DFT results

Q: What does MACE-MPA-0 (machine-learned potential) give for half-Heusler LiInSn?
A: The shear modulus (Hill average) is 9.10 GPa, the Young's modulus (Hill average) is 24.83 GPa, the elastic constant C11 is 39.19 GPa, the elastic constant C12 is 26.29 GPa, the elastic constant C44 is 11.45 GPa and the Poisson's ratio (Hill average) is 0.365.